Calculated properties

| formula | space group | functional | highest infrared-active longitudinal optical mode frequency [cm-1] |
|---|---|---|---|
| tetragonal AlAgSiTe$_4$ | I$\bar{4}$, no. 82 | r²SCAN and r²SCAN+rVV10 | 369 |
| Co(NH3)2Cl2 | C2/m | r²SCAN+U+rVV10 and HSE06 | 3524 |
| orthorhombic NaSCN | Pnma, no. 62 | r²SCAN | 2139 |
| tetragonal DyAsO$_4$ | I4$_1$/amd, no. 141 | r²SCAN | 938 |
| tetragonal WSrO$_4$ | P4/nbm, no. 125 | r²SCAN | 900 |
| monoclinic NiTiP$_2$O$_8$ | P2$_1$/m, no. 11 | r²SCAN+U and HSE06 | 1308 |
| hexagonal Hf$_2$N$_2$Se | P6$_3$/mmc, no. 194 | r²SCAN | 665 |
| orthorhombic CuNaPO$_4$ | P2$_1$2$_1$2$_1$, no. 19 | r²SCAN and HSE06 | 1146 |
| tetragonal Bi$_2$TbO$_4$Cl | P4/mmm, no. 123 | r²SCAN | 547 |
| FeZnAgF₆ | #163 | r²SCAN+U and HSE06 | 544 |
| BaMgNiF6 | P-31c | r²SCAN+U and HSE06 | 533 |
| trigonal AlBiTeO$_6$ | P$\bar{3}$1c, no. 163 | r²SCAN | 756 |
| tetragonal CrZnMg$_2$N$_4$ | I$\bar{4}$2m, no. 121 | r²SCAN | 864 |
| rhombohedral Pd$_2$KO$_3$ | R$\bar{3}$m, no. 166 | r²SCAN | 599 |
| Al$_5$Gd$_3$O$_{12}$ garnet | - | GGA-PBEsol | 817 |
| monoclinic CoCaBaN$_2$ | C2/m, no. 12 | r²SCAN and HSE06 | 734 |
| brown phase BaNd<sub>2</sub>CuO<sub>5</sub> | - | r²SCAN and HSE06 | 652 |
| Tl2Zn(H2P2O7)2·2H2O | P-1 | r²SCAN | 3451 |
| orthorhombic CuLuB$_5$O$_{10}$ | Ibam, no. 72 | r²SCAN and HSE06 | 1554 |
| orthorhombic ZnCaO$_2$ | Pnma, no. 62 | r²SCAN | 632 |
| brownmillerite In$_2$Ba$_2$O$_5$ | - | r²SCAN | 630 |
| trigonal MnSrTeO$_6$ | P312, no. 149 | r²SCAN+U and HSE06 | 729 |
| monoclinic Cd$_3$O$_2$S | Cc, no. 9 | r²SCAN | 457 |
| BaPt4As6 | C2/c | r²SCAN | 267 |